Calculations on a (11-20)-oriented Au1 Si1 Y1 surface in P-6m2, No. 187 (film 4.3 angstroms in thickness) with r2SCAN+SOC yield a density of states within about 0.2 eV of the Fermi level of 0.832 states/eV per atom.

With rVV10, we obtain for YTa7Se4 in C2/m (close pair) a density of states within about 0.4 eV of the Fermi level of 0.627 states/eV per atom and an interaction energy of the pair (negative for attraction) of -0.186 eV.

With N12, we obtain for Al_Fe in Fe2 Ni1 Pt1 in I4/mmm, No. 139 (substituted fraction x = 1/16) a density of states within about 0.4 eV of the Fermi level of 0.826 states/eV per atom, a spin polarisation near the Fermi level of -32.93 % and a largest spin moment on one atom of 2.591 μB.

Calculations on Y8C2SeS3 in C2/m with r2SCAN meta-GGA yield a mean distance from S to its 6 nearest neighbours of 2.725 Å and a mean distance from Se to its 6 nearest neighbours of 2.790 Å.

With DFT (PBEsol), we obtain for Pd_Cu in Au1 Cu1 Sn1 in I4/mmm, No. 139 (substituted fraction x = 1/10) a density of states within about 0.4 eV of the Fermi level of 0.312 states/eV per atom.

With r2SCAN+rVV10, we obtain for a two-dimensional (2D) nanosheet of Mn1 Nb2 S6 in C2/m, No. 12 (number of layers: 2) (remark: not the ground state) a mean distance to the nearest neighbour of 2.372 Å, a height between the outermost atoms of 9.583 Å and a mean spacing of the layers of 5.968 Å.

With DFT (PBEsol), we obtain for Ba1 Cs2 S4 Sn2 in C2/m, No. 12 a volume of 32.3 Å³/atom.

Calculations on Ga5Al3N5P3 in P3m1 with HSE06 hybrid DFT yield a density of states within about 0.4 eV of the Fermi level of 0.033 states/eV per atom.

With HSE06 hybrid DFT, we obtain for Sn_P in cadmium germanium diphosphide chalcopyrite (substituted fraction x = 1/16) (remark: doubtful) a calculated widest gap near the Fermi level of 0.379 eV. In experiments on undoped CdGeP2 (chalcopyrite, I-42d), the band gap is 1.8 eV (298 K).

Calculations on C1 Mn2 Si1 Zr1 in Cmcm, No. 63 with HSE06 hybrid DFT yield a density of states within about 0.4 eV of the Fermi level of 0.396 states/eV per atom, a spin polarisation near the Fermi level of 24.08 % and a largest spin moment on one atom of 2.158 μB.

Calculations on neutral H_i in Fe1 Ga3 Ge2 La3 in P31m, No. 157 (27-atom supercell) with DFT (PBEsol) (remark: doubtful) yield a density of states within about 0.4 eV of the Fermi level of 0.515 states/eV per atom, a spin polarisation near the Fermi level of -0.09 %, a net spin moment of the cell of 0.107 μB and a largest spin moment on one atom of 0.788 μB.

With HSE06 hybrid DFT, we obtain for neutral V_B (next to 3 N) in B5 N4 P1 in Imm2, No. 44 (70-atom supercell, referenced to the pure elements) (remark: doubtful: it includes the strain energy of another functional's geometry) a formation energy of 4.19 eV.